First-principles data

compound, symmetry, case, functional, remark, substitution energy [eV]
TaIrSi, F4̄3m, "substitutional Os impurity at the Ir site (Os_Ir), 1/16 substitution", LDA, doubtful: it includes the strain energy of another functional's geometry, 1.58
RuRhNiAl₃, P4mm, "substitutional Cd impurity at the Al site (Cd_Al) (next to 6 Al, 4 Ni and 4 Ru), 1/12 substitution", r2SCAN, -, 2.44
TiO₂-II, -, "substitutional Ba impurity at the Ti site (Ba_Ti), 1/16 substitution", GAM, doubtful: it includes the strain energy of another functional's geometry, 5.03
Bi₃Se₄, R3̄m, "substitutional Ca impurity at the Bi site (Ca_Bi) (site 2 of 2), 1/12 substitution", HSE06+D3(BJ), -, -3.95
ordered In₀.₅Ga₀.₅As₀.₅Sb₀.₅, Pmn2₁, "substitutional Ge impurity at the Ga site (Ge_Ga), 1/8 substitution", r2SCAN, -, 1.34
CaCuF5, C2/c, "Na substituting for Ca, 1 in 4", MACE-MPA-0+D3(BJ) (machine-learned potential), not the ground state, 5.94
Ga₃Al₃P₅As, P2, "substitutional Zn impurity at the Al site (Zn_Al) (next to 1 As and 3 P), 1/6 substitution", PBEsol, -, 1.29
CdZn2S3, Cm, "In substituting for Cd (site 2 of 2), 1 in 6", r2SCAN+D3(BJ)-ATM, -, 1.33
Bi2Sb2Te3, R-3m, "Pb substituting for Bi, 1 in 8", SCAN, doubtful: it includes the strain energy of another functional's geometry, 0.24
D022 TaAl3, I4/mmm, "bismuth at the aluminum position (site 1 of 2), substituted fraction x = 1/27", PET-MAD-S 1.6 (machine-learned potential), -, 3.40
FeRh₃Al₂, P4/mmm, "substitutional Ni impurity at the Fe site (Ni_Fe), 1/4 substitution", SOGGA, doubtful: it includes the strain energy of another functional's geometry, 0.07
Chevrel-phase Mo₃Te₄, -, "substitutional S impurity at the Te site (S_Te) (3-fold site), 1/16 substitution", MS-PBEl, doubtful: it includes the strain energy of another functional's geometry, -0.54
Au₄Ga₃Sb₃, P3m1, "substitutional In impurity at the Au site (In_Au) (site 3 of 4), 1/12 substitution", AM05, doubtful: it includes the strain energy of another functional's geometry, 0.86
BaAgBi, P63/mmc, "La substituting for Ba, 1 in 8", WC, doubtful: it includes the strain energy of another functional's geometry, 0.50
MoAl5, P6322, "W substituting for Mo, 1 in 6", HSE06, -, 0.54
CaMgLa₂, P4/mmm, "substitutional Zr impurity at the Ca site (Zr_Ca), 1/8 substitution", rMS-RPBEl, doubtful: it includes the strain energy of another functional's geometry, 1.07
Zn₇S₄Se₃, R3, "substitutional I impurity at the Se site (I_Se), 1/6 substitution", SevenNet-l3i5+D3(BJ) (machine-learned potential), -, 0.29
L12 TaRh₃, -, "substitutional Mo impurity at the Rh site (Mo_Rh), 1/24 substitution", PBEsol, -, 1.19
RuFeTe₄, P2/m, "substitutional I impurity at the Te site (I_Te) (3-fold site), 1/16 substitution", vdW-DF2, -, 0.39
IrN2, P21/c, "Hf substituting for Ir, 1 in 16", HSE06, doubtful: it includes the strain energy of another functional's geometry, -2.43
Pd₅InGe, P4/mmm, "substitutional Ag impurity at the Pd site (Ag_Pd) (12-fold site), 1/20 substitution", optPBE-vdW, doubtful: it includes the strain energy of another functional's geometry, 0.28
Ca2HfPt7P3, F222, "Pd substituting for Pt (site 2 of 4), 1 in 14", r2SCAN, -, 0.35
LiIrPb₂O₆, R3, "substitutional Bi impurity at the Pb site (Bi_Pb) (site 2 of 2), 1/8 substitution", AM05, doubtful: it includes the strain energy of another functional's geometry, -0.43
hexagonal YInO₃, P6₃cm, "substitutional Pb impurity at the In site (Pb_In), 1/6 substitution", LDA, doubtful: it includes the strain energy of another functional's geometry, 2.45